First-principles data

InGaZnO$_4$ (amorphous, low density, 5.24 g/cm³), O atom (neighbours Ga at 1.85 Å (which has 4 O), Ga at 1.91 Å (5 O), Ga at 1.92 Å (4 O)), melt-quench model no. 2, without defects, 1 eV smearing, energy calibration from the experimental ZnO peak position | r2SCAN with half a core hole (remark: such values missed their lab check; a learned potential made the glass) | onset of the O K-edge absorption (where the cross-section reaches 0.25 Mb): 533.22 eV | centroid of the O K-edge absorption (over 528 to 548 eV): 539.31 eV | peak energy of the O K-edge absorption (1st of 4 peaks): 535.1 eV | peak energy of the O K-edge absorption (2nd of 4 peaks): 536.9 eV | peak energy of the O K-edge absorption (3rd of 4 peaks): 543.1 eV | peak energy of the O K-edge absorption (4th of 4 peaks): 546.7 eV